Simulation summary

We ran DFT (r2SCAN) on Mn6SiB2 (P-6, #174) and found that its shear modulus is 127 GPa and its Young's modulus is 303 GPa.